{"formula": "low-density amorphous InGaZnO4 (5.53 g/cm³)", "case": "O atom (bonded to 1 In and 2 Ga at 1.85 to 2.15 Å), quenched, defect-free, sample ID 3", "xc": "LAK on r2SCAN geometries", "remark": "such values missed their lab check; a learned potential made the glass", "¹⁷O quadrupole coupling constant (C_Q) [MHz]": 5.06}